First-principles data

| crystal | space group | system | theory | remark | result |
|---|---|---|---|---|---|
| trigonal Sb₃Al₅N₇P | P3m1 | - | GGA-PBEsol | - | D(E) averaged from about 0.4 eV below to about 0.4 eV above E_F 0.282 states/eV per atom |
| Sc6TeSe4 | C2/m | - | GGA-PBEsol | - | D(E) averaged from about 0.4 eV below to about 0.4 eV above E_F 0.645 states/eV per atom; shear modulus (VRH average) 37.75 GPa; polycrystalline Young's modulus (Hill) 97.32 GPa; Poisson's ratio (Voigt–Reuss–Hill average) 0.289; longitudinal sound speed in the polycrystalline material 5.024 km s⁻¹; isotropic aggregate V_S 2.737 km s⁻¹ |
| tetragonal Pu₃Sn intermetallic | P4mm | biaxial ε_∥ = +1%, (100) plane | r²SCAN | - | D(E) averaged from about 0.4 eV below to about 0.4 eV above E_F 1.798 states/eV per atom; largest single-site spin moment (m_max) 5.447 μ_B; strain energy per atom 0.169 meV atom⁻¹; average in-plane stress (tensile positive) 0.641 GPa |
| tetragonal MnFe₂PtPd₂ intermetallic | P4mm | at the lattice parameters of MnFe₂PtNi₂ | GGA-PBEsol | - | D(E) averaged from about 0.4 eV below to about 0.4 eV above E_F 0.965 states/eV per atom; largest single-site spin moment (m_max) 2.755 μ_B |
| monoclinic W₂MoAl₇Co intermetallic | Cm | - | HISS | - | D(E) averaged from about 0.4 eV below to about 0.4 eV above E_F 0.275 states/eV per atom |
| tetragonal FeNi₉Cu₂ intermetallic | P4/mmm | - | GGA-PBEsol | - | D(E) averaged from about 0.4 eV below to about 0.4 eV above E_F 1.179 states/eV per atom; spin polarisation of the electronic states near the Fermi level -49.63 %; largest single-site spin moment (m_max) 2.717 μ_B |
| cubic lutetium nickel copper oxide LuNi₄Cu₃O₁₂ | Im3̄ | - | GGA-PBEsol | - | D(E) averaged from about 0.4 eV below to about 0.4 eV above E_F 0.490 states/eV per atom; shear modulus (VRH average) 88.64 GPa; polycrystalline Young's modulus (Hill) 235.8 GPa; elastic constant C11 345.3 GPa; elastic constant C12 174.6 GPa; elastic constant C44 90.90 GPa |
| monoclinic GaBAl₃O₈ | Cm | - | r²SCAN | doubtful: the average over energy may be far from the value at the Fermi level itself, and can even change the other way | D(E) averaged from about 0.4 eV below to about 0.4 eV above E_F 0.400 states/eV per atom |
| monoclinic HfTi₂PdNi₃P₄ | Pm | at the lattice parameters of HfTi₂PdNi₃As₄ | MS-B86bl | - | D(E) averaged from about 0.4 eV below to about 0.4 eV above E_F 0.391 states/eV per atom |
| monoclinic Co₃Pt₈ intermetallic | C2/m | at the lattice parameters of Co₃Ni₈ | GGA-PBEsol | - | D(E) averaged from about 0.4 eV below to about 0.4 eV above E_F 1.004 states/eV per atom; spin polarisation of the electronic states near the Fermi level -5.60 %; largest single-site spin moment (m_max) 1.363 μ_B |
| Ba2SrY3Ag3Ga3 | Imm2 | - | BLYP | - | D(E) averaged from about 0.4 eV below to about 0.4 eV above E_F 0.717 states/eV per atom |
| Ti4CoNiAl5 | Pm | -3% biaxial strain in the (010) plane, other dimensions held | GGA-PBEsol | - | D(E) averaged from about 0.4 eV below to about 0.4 eV above E_F 0.580 states/eV per atom; strain energy per atom 28.50 meV atom⁻¹; average in-plane stress (tensile positive) -10.82 GPa |